Computed values

Crystal, Space group, Method, Incompressibility [GPa]
ordered HfSi0.75Ge0.25, "P2/m, monoclinic", PET-OMAD-S (machine-learned potential), 128